Computed values

Crystal	Space group	System	Method	Remark	E_f [eV per atom]	lab value
RbCd2Hg2As3	P-4m2	-	GGA-PBE	-	-0.07	-
Sb4SSe2Te3	Cm, #8	free-standing 2D crystal, 1 layer	PBE+D3(BJ)	-	-0.11	-
Al3InPAs3	Amm2, #38	-	SevenNet-l3i5 (machine-learned potential)	-	-0.45	-
Al5PAs4	I-4, #82	-	SevenNet-0 (machine-learned potential)	-	-0.53	-
elpasolite Cs2KCrF6	-	-	GGA-PBEsol	-	-2.85	-
LiInSe2 (lithium indium diselenide)	Pna2_1, #33	-	PET-OMAD-S (machine-learned potential)	-	-0.84	-
Mg8As4BrCl3	R-3m	-	GGA-PBE	-	-0.93	-
TaNb2C3	Immm	-	GGA-PBE	-	-0.63	-
Al2Ga2PBi2Sb	C2, #5	-	PET-MAD-S 1.6 (machine-learned potential)	-	-0.16	-
trigonal yttrium oxysulfide	-	-	GGA-PBEsol	-	-3.31	-
B1 magnesium oxide	-	-	GGA-PBEsol	-	-2.79	formation enthalpy -143.84 kcal/mol (periclase)
AlCu	P4/mmm, #123	-	GGA-PBE	doubtful: it includes the strain energy of another functional's geometry	-0.15	AlCu (C2/m): formation enthalpy -9.8 kcal/mol (298 K)
ScCuS2	P3m1, #156	-	GGA-PBE	doubtful: it includes the strain energy of another functional's geometry	-1.29	-
beta-quartz germanium dioxide	P6_222, #180	-	revPBE	doubtful: it includes the strain energy of another functional's geometry	-1.36	GeO2 (phase not stated): formation enthalpy -538 kJ/mol (298 K)
Na3LiC4	Pmm2, #25	-	MACE-MPA-0+D3(BJ) (machine-learned potential)	-	0.16	-
HgZnSSe	R3m	-	GGA-PBE	-	-0.46	-